Simulation summary

YSc₂GaN₄ in #139 | HSE | calculated E_gap 1.58 eV
AgCd2AlTe4 in Amm2 | r²SCAN | crystal density 5.468 g/cm^3 | mean nearest-neighbour distance 2.706 Å | a-axis length 9.051 Å | lattice parameter b 8.989 Å | c-axis length 12.99 Å